Calculated properties

| Formula | Symmetry | Theory | Remark | Mixing enthalpy with respect to Cm Pb₂Sn₄S₄TeSe and Cm Ge₂Sn₄S₄TeSe [meV atom⁻¹] |
|---|---|---|---|---|
| Pb3GeSn8S8Te2Se2 | Cm | r2SCAN | doubtful: the cell and its end members may not have kept one structure | 2.419 |